With TASK, we obtain for WZ gallium monoarsenide (-1.5% biaxial strain in the (11-20) plane) a m_h* (harmonic average over directions) of 0.201 m0. Experimentally, unstrained GaAs (F-43m) has a hole mass of 0.5 m_e (averaged).
Calculations on Al2B2N3As (P3m1) (on the lattice of Ga2B2N3As) with r²SCAN+rVV10 yield an electronic density of states near the Fermi level (within about 0.2 eV) of 0.160 states/eV per atom.
With HSE, we obtain for RbMnS2 (I-4m2) (remark: not the ground state) an electronic density of states near the Fermi level (within about 0.2 eV) of 0.294 states/eV per atom, a spin polarization near E_F of 100 % and a largest atomic spin magnetic moment of 4.072 Bohr magnetons.
Calculations on Ga2Sc4N3P3 (P3m1) with GAM yield a m_e* of 0.34 m0.